First-principles data

hcp Ru(0001) with a Ti coverage of 7.9 atoms/nm², randomly deposited and annealed, configurational average (2 samples), supercell area A = 101 Å² by r2SCAN (remark: the added atoms have clustered; the samples are probably one ordered structure) => mean Ru-Ti bond length between added atoms and the substrate 2.63 Å